gaseous ZrCl3(O2CH), name: trichloro(formato)zirconium
functional: ωB97M-V//ωB97X-D3(BJ)
Cl 3p share of the orbital emptied by vertical ionization: 99 %
root-mean-square radius of the orbital emptied by vertical ionization: 2.2 Å

gaseous BF2Cl, name: chlorodifluoroborane
functional: ωB97M-V//ωB97X-D3(BJ)
Cl 3p share of the orbital emptied by vertical ionization: 90 %
F 2p share of the orbital emptied by vertical ionization: 7 %
root-mean-square radius of the orbital emptied by vertical ionization: 1.3 Å

gaseous InHCl2, name: dichlorohydridoindium
functional: ωB97M-V//ωB97X-D3(BJ)
Cl 3p share of the orbital emptied by vertical ionization: 83 %
H 1s share of the orbital emptied by vertical ionization: 13 %
root-mean-square radius of the orbital emptied by vertical ionization: 2.0 Å

gaseous CoCl2(PMe3), name: dichloro(trimethylphosphine)cobalt
functional: ωB97M-V//ωB97X-D3(BJ)
remark: spin-contaminated
Cl 3p share of the orbital emptied by vertical ionization: 32 %
P 3p share of the orbital emptied by vertical ionization: 32 %
Co 3d share of the orbital emptied by vertical ionization: 18 %
P 3s share of the orbital emptied by vertical ionization: 7 %
H 1s share of the orbital emptied by vertical ionization: 5 %
C 2p share of the orbital emptied by vertical ionization: 4 %

gaseous TaCl4(OH), name: tetrachloro(hydroxo)tantalum
functional: ωB97M-V//ωB97X-D3(BJ)
Cl 3p share of the orbital emptied by vertical ionization: 99 %
root-mean-square radius of the orbital emptied by vertical ionization: 2.2 Å

gaseous GeFCl, name: chlorofluorogermylene
functional: ωB97M-V//ωB97X-D3(BJ)
Cl 3p share of the orbital emptied by vertical ionization: 39 %
Ge 4s share of the orbital emptied by vertical ionization: 30 %
Ge 4p share of the orbital emptied by vertical ionization: 17 %
F 2p share of the orbital emptied by vertical ionization: 12 %
root-mean-square radius of the orbital emptied by vertical ionization: 1.8 Å

gaseous SiCl2(OH)2, name: dichlorodihydroxysilane
functional: ωB97M-V//ωB97X-D3(BJ)
Cl 3p share of the orbital emptied by vertical ionization: 90 %
O 2p share of the orbital emptied by vertical ionization: 10 %
root-mean-square radius of the orbital emptied by vertical ionization: 2.0 Å

gaseous GeMe2Cl2, name: dichlorodimethylgermane
functional: ωB97M-V//ωB97X-D3(BJ)
Cl 3p share of the orbital emptied by vertical ionization: 49 %
C 2p share of the orbital emptied by vertical ionization: 40 %
root-mean-square radius of the orbital emptied by vertical ionization: 2.2 Å

gaseous MoF5Cl, name: chloropentafluoromolybdenum
functional: ωB97M-V//ωB97X-D3(BJ)
Cl 3p share of the orbital emptied by vertical ionization: 85 %
F 2p share of the orbital emptied by vertical ionization: 11 %
root-mean-square radius of the orbital emptied by vertical ionization: 1.4 Å

gaseous PCl4, name: phosphorus tetrachloride
functional: ωB97M-V//ωB97X-D3(BJ)
Cl 3p share of the orbital emptied by vertical ionization: 57 %
P 3s share of the orbital emptied by vertical ionization: 21 %
P 3p share of the orbital emptied by vertical ionization: 18 %
root-mean-square radius of the orbital emptied by vertical ionization: 2.1 Å

gaseous ScCl3(NH3), name: amminetrichloroscandium
functional: ωB97M-V//ωB97X-D3(BJ)
Cl 3p share of the orbital emptied by vertical ionization: 100 %
root-mean-square radius of the orbital emptied by vertical ionization: 2.5 Å

gaseous Ru(allyl)Cl(CO)3, name: (allyl)tricarbonylchlororuthenium
functional: ωB97M-V//ωB97X-D3(BJ)
Cl 3p share of the orbital emptied by vertical ionization: 53 %
Ru 4d share of the orbital emptied by vertical ionization: 21 %
C 2p share of the orbital emptied by vertical ionization: 19 %
root-mean-square radius of the orbital emptied by vertical ionization: 1.9 Å